Simulation summary

compound; case; functional; remark; result
amorphous In-Ga mixed oxide with a molar In-to-Ga ratio of 3:1; O atom (bonded to 3 In at 2.05 to 2.13 Å), melt-quench model no. 8, without defects; HSE06 on r²SCAN geometries; "such values missed their lab check; a learned potential made the glass"; quadrupole coupling C_Q of ¹⁷O 5.63 MHz
In-Ga-Zn oxide (amorphous, 1:1:2 metal atomic ratio); "O atom (bonded to 1 In and 2 Ga; 2.74 Å from the defect) at an O vacancy holding one H (charge +1; as H on metal; the missing O was bonded to 1 In, 1 Ga and 2 Zn; nearest metals Ga at 1.8 Å, Zn at 2.2 Å, In at 2.5 Å, Zn at 2.9 Å and Ga at 3.2 Å)"; HSE06 on r²SCAN geometries; "such values missed their lab check; a learned potential made the glass"; quadrupole coupling C_Q of ¹⁷O 6.05 MHz
amorphous In-Zn mixed oxide with a molar In-to-Zn ratio of 2:1; "O atom (neighbours Zn at 1.97 Å (which has 4 O), In at 2.02 Å (5 O), Zn at 2.04 Å (5 O); 3.74 Å from the defect) at an O vacancy (charge 0; the missing O was bonded to 1 In and 3 Zn; nearest metals Zn at 1.9 Å, In at 2.2 Å, Zn at 2.3 Å, Zn at 2.3 Å and In at 3.3 Å)"; LAK on r²SCAN geometries; "such values missed their lab check; a learned potential made the glass; includes a lasting rearrangement of the glass"; "quadrupole coupling C_Q of ¹⁷O 4.79 MHz; field-gradient asymmetry η 0.41"
amorphous In-Ga mixed oxide with a molar In-to-Ga ratio of 1:2; "O atom (bonded to 1 In and 2 Ga; 3.10 Å from the defect) at an O vacancy (charge +2; the missing O was bonded to 3 Ga; nearest metals Ga at 1.8 Å, Ga at 2.1 Å, Ga at 2.8 Å, In at 3.1 Å and Ga at 3.5 Å)"; HSE06 on r²SCAN geometries; "such values missed their lab check; a learned potential made the glass"; quadrupole coupling C_Q of ¹⁷O 6.06 MHz
amorphous In-Ga-Zn oxide (In:Ga:Zn = 3:1:2); "O atom (bonded to 1 In and 3 Zn; 3.94 Å from the defect) at an O vacancy (charge +2; the missing O was bonded to 2 In, 1 Ga and 1 Zn; nearest metals In at 2.0 Å, Ga at 2.1 Å, In at 2.6 Å, Zn at 2.8 Å and Zn at 3.2 Å)"; LAK on r²SCAN geometries; "such values missed their lab check; a learned potential made the glass; includes a lasting rearrangement of the glass; the sign means little, as η is near 1"; quadrupole coupling C_Q of ¹⁷O 2.51 MHz
amorphous In-Ga mixed oxide with a molar In-to-Ga ratio of 1:5; "O atom (bonded to 1 In and 2 Ga; 2.71 Å from the defect) at interstitial H (charge -1; as a hydroxyl; nearest metals Ga at 2.6 Å, Ga at 2.6 Å, Ga at 2.8 Å, Ga at 2.8 Å and In at 3.0 Å)"; r2SCAN; "such values missed their lab check; a learned potential made the glass; the structure isn't a minimum in HSE06; metals trap two of the electrons, and in HSE06 such forms are almost never as stable as charge +1; includes a lasting rearrangement of the glass"; "quadrupole coupling C_Q of ¹⁷O -4.59 MHz; field-gradient asymmetry η 0.89"
amorphous In-Zn mixed oxide with a molar In-to-Zn ratio of 1:2; "O atom (bonded to 2 In and 2 Zn; 3.95 Å from the defect) at an O vacancy holding two H (charge 0; as two H on metals; the missing O was bonded to 2 In and 2 Zn; nearest metals In at 2.1 Å, Zn at 2.2 Å, Zn at 2.4 Å, In at 2.8 Å and Zn at 3.0 Å)"; r2SCAN; "such values missed their lab check; a learned potential made the glass; includes a lasting rearrangement of the glass"; "quadrupole coupling C_Q of ¹⁷O 1.38 MHz; field-gradient asymmetry η 0.63"
In-Ga-Zn oxide (amorphous, 3:1:1 metal atomic ratio); "O atom (bonded to 3 In and 1 Zn; 3.05 Å from the defect) at an O vacancy with one H 2.2 Å away (charge -1; as H on metal; the missing O was bonded to 2 In and 1 Zn; the metals nearest to the vacant site are In at 1.6 Å, Zn at 1.7 Å, In at 2.4 Å, Ga at 3.3 Å and In at 3.5 Å)"; r2SCAN; "such values missed their lab check; a learned potential made the glass; it may ionize in a larger cell; metals trap two of the electrons, and in HSE06 such forms are almost never as stable as charge +1"; "quadrupole coupling C_Q of ¹⁷O -3.46 MHz; field-gradient asymmetry η 0.70"